| crystal | space group | system | functional | remark | result |
|---|---|---|---|---|---|
| La2Pt4Ga3Si | P-4m2 | neutral Si-on-Ga antisite (4-fold site), 30-atom cell | DFT-r2SCAN | - | mean outward shift of the defect site's first shell of neighbours -0.077 Å; largest shift of a host atom 0.077 Å |
| InAl3N4 | P21 | neutral In-on-Al antisite (site 1 of 3), 32-atom cell | r²SCAN+SOC | - | computed widest gap near the Fermi level 2.947 eV; computed gap between filled and empty levels 2.947 eV |
| FeIrB | Fdd2 | - | MACE-MPA-0 (machine-learned potential) | - | shear modulus (Hill average) 57.93 GPa; Young's modulus (Hill average) 158.7 GPa; Poisson's ratio (Hill average) 0.369; longitudinal speed of sound in a polycrystal 4.798 km/s; transverse speed of sound in a polycrystal 2.183 km/s; elastic Debye temperature 321.9 K |
| Sr₂Pt₄CuAl₃ | P4̄m2 | neutral Al vacancy (V_Al) (4-fold site), 30-atom simulation cell | DFT (LDA) | - | density of states within about 0.4 eV of the Fermi level 0.411 states/eV per atom |
| Hf₂PbC MAX phase | - | Si atom occupying a C lattice site (Si_C), 1 of 8 replaced | TM | doubtful: it includes the strain energy of another functional's geometry | substitution energy 2.52 eV |
| Ca₅MgGa₂ | Fmmm | neutral Mg vacancy (V_Mg), 32-atom simulation cell | DFT-r2SCAN | - | density of states within about 0.4 eV of the Fermi level 0.823 states/eV per atom |
| Mg4Bi3 | I-43d | neutral Mg-on-Bi antisite, 28-atom cell | DFT-PBEsol | - | density of states within about 0.4 eV of the Fermi level 0.355 states/eV per atom |
| CaY2Cu | P4/mmm | - | DFT-PBEsol | - | density of states within about 0.4 eV of the Fermi level 1.261 states/eV per atom |
| YbTl3 | Pm-3m | (111) surface, 10.9 Å film | HSEsol | 4f levels left out | computed band gap 0.00 eV |
| Ba₃Au₃Ag₂ | Cmcm | (110) surface, 8.8 Å slab | SG4 | - | density of states within about 0.2 eV of the Fermi level 0.588 states/eV per atom |
| NbVI6 | P-31m | neutral H interstitial, 24-atom cell, from the pure elements | HSE06+D3(BJ) | doubtful: it includes the strain energy of another functional's geometry | formation energy 2.12 eV |
| Au₄Cu | I4/mmm | neutral Au vacancy (V_Au) (next to 12 Au), 25-atom simulation cell | DFT-r2SCAN | - | mean outward shift of the defect site's first shell of neighbours -0.053 Å; largest shift of a host atom 0.059 Å |